Simulation summary

SrCa$_{2}$Zn$_{2}$ (Cmmm) | DFT (PBEsol) | enthalpy of formation -0.2 eV/atom
Zr$_{2}$Zn$_{2}$GaGe (P$\bar{6}$m2) | optPBE-vdW | density of states N(E) averaged over approximately E$_{F}$ ± 0.2 eV 0.302 states/eV per atom